{"compound": "monoclinic NbS₆Sn₂", "space_group": "C2/m", "system": "+3% uniaxial strain along [001]", "method": "r²SCAN+D3(BJ)", "lattice constant a [Å]": 13.21, "lattice constant b [Å]": 3.544, "lattice constant c [Å]": 8.970, "density [g/cm³]": 4.274, "mean distance to the nearest neighbour [Å]": 2.509, "shortest distance from Nb to its first shell of neighbours [Å]": 2.471}